[HSE03] tetragonal Ta3Ge2(1 0 0) slab in P4/mbm, No. 127, 6.8 Å thick film: E_vac − E_F = 4.48 eV
[HSE06] triclinic BaSr2CrF8(1 1 0) slab in P-1, No. 2, 3.5 Å thick film: total magnetic moment per atom = 0.33 μB/atom
[LDA+SOC] cubic V3W in Fm-3m, No. 225: DOS near E_F (about ±0.2 eV) = 1.327 states/eV per atom, average electron speed at the Fermi level = 4.378 10⁵ m/s
[PBEsol] α-PbO2-type magnesium difluoride(0 1 0) slab, 8.3 Å thick film: E_surf = 0.77 J/m2
[r2SCAN+D3(BJ)] monoclinic HfZrTaS6 in Cm, No. 8, isolated sheet, 1-layer slab (remark: doubtful): E_vac − E_F = 5.28 eV
[GAM] K2TeSe3 in P21/c, (001) surface, 12.5 Å film: ionization potential = 5.13 eV
[MS0] orthorhombic BaCaCdPAs in Cmc21, No. 36 (remark: doubtful): m_e* = 0.38 m_e
[r2SCANh] triclinic K3H2GeNO3 in P-1, No. 2, gallium replacing germanium, 1-in-4 replacement: calculated largest gap near E_F = 2.671 eV, calculated electronic gap between occupied and empty levels = 1.823 eV, net spin magnetisation per cell = 1 μB, largest local magnetic moment (spin contribution) = 0.479 μB
[PBEsol] Au3Sb2, (0001) surface slab, thickness t ≈ 8 Å: calculated band-gap energy = 0.00 eV
[PBEsol] hexagonal Ti3Ir2Zn3(10-10) slab in P-62m, No. 189, 6.0 Å thick film: E_vac − E_F = 4.17 eV
[r2SCAN+rVV10] triclinic Pt4SSe5Te2 in P1, No. 1, neutral platinum-on-selenium antisite (site 3 of 5), 24-atom supercell: DOS near E_F (about ±0.4 eV) = 0.220 states/eV per atom
[HISS] tetragonal Rb3NiO2 in P42/mnm, No. 136, cobalt replacing nickel, 1-in-4 replacement: calculated largest gap near E_F = 2.995 eV, calculated electronic gap between occupied and empty levels = 2.995 eV, net spin magnetisation per cell = 5 μB, largest local magnetic moment (spin contribution) = 1.867 μB
[HISS] orthorhombic C2N2H5Cl in Cmc21, No. 36, isolated sheet, 2 ML (remark: doubtful): electron affinity = 2.45 eV
[r2SCAN] monoclinic TaWMo2N4 in C2, No. 5, neutral tantalum-on-molybdenum antisite (site 2 of 2), 24-atom supercell: average outward relaxation of the first-neighbor shell around the defect = -0.025 Å, maximum displacement of a host atom from its unrelaxed position = 0.036 Å
[SevenNet-l3i5 (machine-learned potential)] rhombohedral ScTi3Ni8 in R3m, No. 160: Hill shear modulus = 60.51 GPa, modulus of elasticity (Hill average) = 161.6 GPa, C11 = 259.5 GPa, C12 = 130.7 GPa, C13 = 111.1 GPa, C33 = 246.5 GPa
[LDA] SiSn in Pmna, (100) surface, 4.2 Å film, hydrogen-capped: electron affinity = 3.31 eV
[BLYP] cubic TiW2Mn(1 1 0) slab in F-43m, No. 216, 4.3 Å thick film: DOS near E_F (about ±0.2 eV) = 1.008 states/eV per atom
[LDA] Sr2Pb in Pnma, (001) surface, 15.1 Å film: E_vac − E_F = 1.83 eV
[PET-OMat-S (machine-learned potential)] monoclinic In6P4SbAs in Pm, No. 6: isotropic aggregate V_P = 4.230 km s⁻¹, transverse acoustic velocity v_T in polycrystalline form = 2.371 km s⁻¹, elastic-constant Debye temperature T_D = 257.3 K
[r2SCAN+rVV10+SOC] monoclinic Pd3AuTe8 in C2/m, No. 12, neutral missing palladium atom (site 2 of 2), relative to the pure elements, supercell of 36 atoms (remark: doubtful: it includes the strain energy of another functional's geometry): E_form = 1.58 eV
[PBEsol] tetragonal IrCu2Al9 in P4/mmm, No. 123: DOS near E_F (about ±0.4 eV) = 0.337 states/eV per atom
[HSE06] monoclinic Lu3BiO3 in C2/m, No. 12, tin replacing bismuth, 1-in-4 replacement: calculated electronic gap between occupied and empty levels = 0.000 eV
[PET-OMat-S (machine-learned potential)] monoclinic TaMo2S6 in Cm, No. 8 (remark: doubtful: it includes the strain energy of another functional's geometry): enthalpy of formation = -0.93 eV atom⁻¹
[WC] tetragonal Ta3Au2(0 0 1) slab in I4/mmm, No. 139, 7.6 Å thick film: DOS near E_F (about ±0.2 eV) = 0.994 states/eV per atom
[optB86b-vdW] L12 TiPt3 in Pm-3m, No. 221, lithium replacing platinum, 1-in-24 replacement: DOS near E_F (about ±0.4 eV) = 0.877 states/eV per atom
[PBEsol] TiVMo2O10 in P4, Ta substituting for Mo, 1 in 4: calculated largest gap near E_F = 1.137 eV, calculated electronic gap between occupied and empty levels = 0.000 eV
[N12-SX] Rb2AgCoCl6 in P-3m1, (10-10) surface, 11.8 Å film: ionization potential = 5.77 eV
[MS0] hexagonal calcium iridate (CaIrO3) in P6322, No. 182, platinum replacing iridium, 1-in-6 replacement (remark: doubtful: it includes the strain energy of another functional's geometry): energy of substitution = 0.07 eV
[PBEsol] orthorhombic ZrMnGe(0 1 0) slab in Pnma, No. 62, 5.6 Å thick film: total magnetic moment per atom = 0.73 μB/atom
[MS1] tetragonal LaNi2Si2(1 0 0) slab in P4/nmm, No. 129, 8.1 Å thick film (remark: doubtful: it includes the strain energy of another functional's geometry): E_surf = 1.40 J/m2
[MS-B86bl] Sr2In4O7N in P1, far pair: net spin magnetisation per cell = 2 μB, largest local magnetic moment (spin contribution) = 0.543 μB
[rev-vdW-DF2] orthorhombic PbTe2(0 0 1) slab in Pnnm, No. 58, 4.7 Å thick film: ionization potential = 4.74 eV